DFT results

## Ag2 Cu1 Nb1 S3 Te1 (Cm), Cm chemical order, 50% hetero-pairs
HSE06 hybrid DFT results
calculated energy gap: 2.25 eV